DFT-HSE06 predicts that a carbon substitutional on oxygen complexed with a titanium substitutional on hafnium in monoclinic hafnia (charge +1, spin 1/2, on the O site with 3 Hf at a mean 2.08 Å, about C1 symmetry, nucleus: Hf with 7 O at 2.02 to 2.34 Å, 3.12 Å from the atom with the most spin) (remark: hardly checked against measurements for such a metal; this charge is never the stable one; the isotropic part lacks core polarization) has a ¹⁷⁷Hf principal hyperfine coupling constant (smallest in magnitude) of 15.1 MHz, a ¹⁷⁷Hf A-tensor eigenvalue of intermediate magnitude of 16.0 MHz and a ¹⁷⁷Hf HFC principal value Aii (greatest in magnitude) of 21.9 MHz.